1. Ag₃AuZn₂O₈ (P1̄): optB88-vdW (remark: doubtful: it includes the strain energy of another functional's geometry) ΔEf -0.67 eV per atom
2. Al₇PSb₆ (I4̄m2): mBEEF harmonic mean of the directional hole effective masses 0.236 m_0
3. ReRu₃ (P6₃/mmc): hybrid DFT (HSE06) ΔEf -0.14 eV per atom
4. Au₃Cd (I4/mmm), fixed Au₃In cell: DFT (r2SCAN) DOS near EF (about ±0.2 eV) 0.278 states/eV per atom, average band velocity magnitude at EF 13.89 10⁵ m/s
5. Ce₂YMn₄Sn₄ (Immm): DFT (r2SCAN) (remark: doubtful) total magnetic moment per atom 1.20 μB/atom
6. FeN₃O₃Br (P6₃mc): HSE06+D3 calculated energy gap 2.50 eV
7. MnFe₂ (Fmmm), -0.8% (001) biaxial strain: MEAM (force field) volume 11.8 A^3/atom
8. MoMnCu₆ (P6̄m2): DFT (r2SCAN) (remark: not the ground state) total magnetic moment per atom 0.54 μB/atom
9. TaNb₅P₆ (Amm2), ε_biax = -3% in the (100) plane, all other strains zero: DFT (r2SCAN) mean distance to the closest neighbouring atom 2.497 angstrom, shortest Nb nearest-neighbour distance 2.496 angstrom, longest Nb bond length in the first coordination shell 2.499 angstrom
10. Ti₄MoSe₈ (C2/m): DFT (PBEsol) ΔEf -1.04 eV per atom
11. Cd₂Hg₄S₃Se₃ (Cm), -2.4% (100) biaxial strain: N12 calculated energy gap 0.00 eV
12. Ti2Rh (I4/mmm), at 7.5 GPa: hybrid DFT (HSE06) volume 14.5 A^3/atom
13. ScVCu₄Ga₂ (P4/mmm): LDA (VWN) (remark: not the ground state) DOS near EF (about ±0.2 eV) 0.568 states/eV per atom, electron spin polarization in an energy window around EF 15.17 %, largest atomic spin magnetic moment 1.688 μ_B
14. Ag₄Cl₂IBr (Aem2): DFT (r2SCAN) (remark: doubtful) harmonic mean of the directional hole effective masses 0.753 m_0
15. C₉H₅N (P1̄), at 0.5 GPa: rVV10 (remark: doubtful: the cell isn't fully relaxed) conduction-band effective mass 2.05 m_0
16. FeRhPt (I4mm), [001], [100] shear strain component = +1.2%: PBEsol+DMFT (remark: not the ground state) largest lasting magnetic moment of any d shell in the paramagnetic regime 2.238 μ_B, largest instantaneous d-electron local moment 2.635 μ_B
17. ScAl2BN4 (R3m): PET-MAD-S 1.6 (machine-learned potential) volume 10.3 A^3/atom
18. Cu₄Zn₃ (Immm), at 2.5 GPa: DFT (PBEsol) volume 11.9 A^3/atom
19. HfNb₂NiSi₄ (Pm): LAK (remark: doubtful: it includes the strain energy of another functional's geometry) ΔEf -0.43 eV per atom
20. TiVMo2O6 (R3), -1% uniaxial strain along [0001]: DFT (r2SCAN) average strain perpendicular to the loading direction 0.461 %
21. CsZnAlP₂ (C2/m): DFT (r2SCAN) avg. NN distance at the Zn site (8 neighbors) 2.696 angstrom
22. Hf₃ZrSi₂Te₂ (P3m1): rSCAN calculated energy gap 0.00 eV
23. SrHfSe₃ (Amm2): DFT (PBEsol) ΔEf -1.44 eV per atom
24. Sn₃CGe₂ (P4̄m2): DFT (r2SCAN) mass density 5.904 g/cm³, mean distance to the closest neighbouring atom 2.461 angstrom, a-axis length 4.069 angstrom, c-axis length 17.44 angstrom, mean first-shell distance at the Sn site 2.464 angstrom